{"compound": "anti-CdCl2-type Cs₂O", "system": "-1.5% biaxial strain in the (0001) plane", "method": "PBEsol", "remark": "without LO-TO splitting", "highest-frequency Γ mode without LO–TO splitting [cm^-1]": 299}
{"compound": "InSe", "space_group": "I4/mcm", "system": "on the lattice of InTe", "method": "PBEsol", "lowest ω_opt(Γ) (< 0 if imaginary) [cm^-1]": -38.80}
{"compound": "C₅Si", "space_group": "No. 156", "system": "-1.5% biaxial strain in the (0001) plane", "method": "PBE", "conduction-band effective mass [m_e]": 0.42}
{"compound": "NbY₂Te₂S", "space_group": "No. 164", "method": "r²SCAN", "electronic density of states near the Fermi level (within about 0.2 eV) [states/eV per atom]": 0.722}
{"compound": "ordered Ge₂.₅Si₀.₅N₄", "space_group": "No. 166", "method": "PBE", "a-axis lattice constant [Å]": 5.820, "lattice parameter c [Å]": 14.23, "crystal density [g/cc]": 6.004, "average nearest-neighbour interatomic distance [Å]": 1.926}
{"compound": "sodium rhenium oxide (NaReO₄)", "space_group": "No. 141", "method": "PBEsol", "hole effective mass m_h* harmonically averaged over directions [m_e]": 2.845, "second-order elastic constant C11 [GPa]": 39.59, "second-order elastic constant C12 [GPa]": 8.29, "second-order elastic constant C13 [GPa]": 30.57, "second-order elastic constant C33 [GPa]": 46.70}
{"compound": "ordered ScIn₀.₅Ga₀.₅O₃", "space_group": "No. 146", "method": "MACE-MPA-0 (machine-learned potential)", "lowest ω_opt(Γ) (< 0 if imaginary) [cm^-1]": 143.9}
{"compound": "Fe₆LuGe₃Si₃", "space_group": "No. 187", "system": "+2.4% uniaxial strain along [0001], other dimensions held", "method": "PBEsol", "average nearest-neighbour interatomic distance [Å]": 2.468, "d_min(Lu–first shell) [Å]": 2.754, "d_max from Lu to its first coordination shell [Å]": 3.156}
{"compound": "wurtzite AlN", "space_group": "P63mc", "method": "PBEsol0", "computed E_gap [eV]": 6.09, "experimental value": "band gap 6.2 eV (2H, 300 K)"}
{"compound": "gold indium selenide (AuInSe₂)", "space_group": "No. 156", "method": "PBEsol", "formation energy per atom [eV per atom]": -0.21}
{"compound": "Sn2HfSiO8", "space_group": "Cmm2", "method": "PBE", "conduction-band effective mass [m_e]": 0.32}
{"compound": "GeBi₃SbS₇", "space_group": "No. 156", "method": "rev-vdW-DF2", "conduction-band effective mass [m_e]": 0.22}
{"compound": "rock-salt CaSe", "method": "PBEsol", "formation energy per atom [eV per atom]": -2.04, "experimental value": "formation enthalpy -368.2 kJ/mol, or -1.908 eV/atom (B1, 298.15 K)"}
{"compound": "AlIn₅P₅As", "space_group": "No. 156", "system": "+1.6% uniaxial strain along [1-100]", "method": "r²SCAN", "hole effective mass m_h* harmonically averaged over directions [m_e]": 0.201, "strain energy [meV per atom]": 1.901, "uniaxial stress (tension positive) [GPa]": 1.515}
{"compound": "Mn-Pt compound MnPt₃", "space_group": "No. 123", "system": "on the lattice of MnZn3", "method": "PBE", "electronic density of states near the Fermi level (within about 0.4 eV) [states/eV per atom]": 0.879, "maximum local spin moment [μB]": 3.580, "experimental value": "unstrained MnPt3 (Pm-3m): ordered moment 3.72 μB (for Mn, Mn site, incompletely ordered alloy, polarized neutron diffraction)"}
{"compound": "Fe3CoPt4Mn4", "space_group": "Pmm2", "method": "PET-OMat-S (machine-learned potential)", "atomic volume [Å³ per atom]": 13.3}